DFT results

| crystal | symmetry | system | functional | result |
|---|---|---|---|---|
| SrTaN2 | P21/m, No. 11 | - | r²SCAN+rVV10 | net spin moment 0.00 μB per atom |
| V2(BF4)F6 | P1 | - | r²SCAN+U+rVV10 | bulk modulus B 16 GPa |
| Mg3In4(0 1 0) | Cmmm, No. 65 | - | r²SCAN+rVV10 | surface energy 0.64 J m-2 |
| fischesserite Ag3AuSe2 | - | neutral missing Ag atom | r²SCAN+rVV10 | vacancy-induced change in total magnetic moment 0.00 μ_B |
| ZnCN2 | P42/mmc | - | r2SCAN meta-GGA | formation enthalpy -0.10 eV atom⁻¹ |
| LiCuMgSiO4 | Pc, No. 7 | - | r2SCAN meta-GGA | net spin moment 0.00 μB per atom |
| Mn23B2C4 | Imm2 | - | r2SCAN meta-GGA | bulk modulus B 111 GPa |
| Cu3MoAsSe3 | Pma2, No. 28 | - | r2SCAN meta-GGA | net spin moment 0.00 μB per atom |